{"formula": "ordered LaP0.75Sb0.25", "sg": "Cmmm", "xc": "r2SCAN", "density of states within about 0.2 eV of the Fermi level [states/eV per atom]": 0.053, "shear modulus (Hill average) [GPa]": 42.54, "Young's modulus (Hill average) [GPa]": 106.0, "Poisson's ratio (Hill average)": 0.246, "longitudinal speed of sound in a polycrystal [km/s]": 4.844, "transverse speed of sound in a polycrystal [km/s]": 2.813}